- C7H5ClO2Ru (P21/c, no. 14): HSE06 calculated bandgap 4.06 eV
- Sr2SnAsP (P21/m, no. 11): HSE06 calculated bandgap 0.78 eV
- AgPt2O6 (P-31m, no. 162): HSE06 calculated bandgap 0.00 eV
- Sr2NdTaO6 (P21/c): HSE06 (remark: 4f levels left out) calculated bandgap 5.29 eV
- Sr2ScAlSe5 (Cmc21, no. 36): HSE06 calculated bandgap 2.41 eV
- Ca6As2PBr3 (C2/m): HSE06 calculated bandgap 2.18 eV
- Tl3Ga9O2S13 (P-6, no. 174): HSE06 calculated bandgap 3.00 eV
- TlNiCrS3 (P21/m, no. 11): HSE06 calculated bandgap 0.00 eV
- CsCuUSe3 (Cmcm, no. 63): HSE06 calculated bandgap 2.10 eV
- RbLi2IBr2 (P21/m): r²SCAN+rVV10 calculated bandgap 4.85 eV
- Cu4MnS5 (I-4, no. 82): HSE06 calculated bandgap 0.00 eV
- Zn3BeTe4 (I-42m): HSE06 calculated bandgap 2.79 eV
- ScCu6Si2 (P4/mmm, no. 123): r2SCAN calculated bandgap 0.00 eV
- Rb4AuSb (C2/c, no. 15): r2SCAN calculated bandgap 0.70 eV
- La6SiBi2Te3 (C2/m): r²SCAN+rVV10 calculated bandgap 0.00 eV
- RbMnInCl4 (P21/m, no. 11): HSE06 calculated bandgap 3.46 eV
- MgNi2O4 (Pbcm): HSE06 calculated bandgap 1.43 eV
- RbPbMnCl5 (C2/c, no. 15): r²SCAN+U+rVV10 calculated bandgap 4.02 eV
- K4Y3ThS8 (R-3m): r²SCAN+rVV10 calculated bandgap 0.00 eV
- LiMnNpO6 (P42nm): HSE06 calculated bandgap 2.38 eV
- Na5Li3Ti2S8 (C2/c, no. 15): HSE06 calculated bandgap 3.38 eV
- Ba2AlBiAs (P21/m): HSE06 calculated bandgap 0.00 eV
- Ba3Fe2IrO9 (P63mc, no. 186): HSE06 calculated bandgap 1.81 eV
- Al2TeO6 (P42/mnm, no. 136): GW (G₀W₀@r²SCAN) calculated bandgap 5.30 eV